At the r2SCAN+rVV10 level, C2H3O3PPb in R-3 shows an effective mass of electrons in the (001) plane of 9.5 m0 and a m_e* along c of 8.8 m0.
At the r2SCAN+rVV10 level, ordered BeI1.5Cl0.5 in Cm shows an effective mass m_n* for electrons 19° away from [10−1] of 0.71 m0, an electron effective mass along b of 0.86 m0 and an effective mass m_n* for electrons 24° away from [101] of 1.3 m0.
At the r2SCAN+rVV10 level, NaSnSbTe3 in P3m1 shows an effective mass of electrons in the (001) plane of 0.15 m0 and a m_e* along c of 0.64 m0.
According to r2SCAN+rVV10, ordered Cs0.5Rb0.5YbBi in P4mm has an effective mass of electrons in the (001) plane of 0.43 m0 and a m_e* along c of 0.54 m0.